Calculated properties

Within PBEsol, Mg diffusion along the Σ7 (321)[-111] symmetric tilt grain boundary in fcc Rh (remark: the same calculation in r2SCAN missed its lab check) is found to have an activation energy for migration of the Mg–vacancy pair on Rh sites along [-111] of 1.32 eV, an activation energy for migration of the Mg–vacancy pair on Rh sites along [1-45] of 1.63 eV, an E<sub>m</sub> of the Mg interstitial/interstitialcy along [-111] of 1.58 eV and an E<sub>m</sub> of the Mg interstitial/interstitialcy along [1-45] of 1.58 eV.